Simulation summary

GGA-PBEsol gives WNbC2 (space group Imm2) a volumetric mass density of 11.59 g/cc, a mean NN distance of 2.189 angstrom, a lattice constant a of 2.948 angstrom, a lattice constant b of 5.699 angstrom, a lattice parameter c of 5.132 angstrom and a mean Nb-site bond distance (CN = 6) of 2.234 angstrom.

GGA-PBEsol predicts that antiperovskite potassium auride oxide (remark: without LO-TO splitting) has a top zone-centre optical mode of 241 cm-1.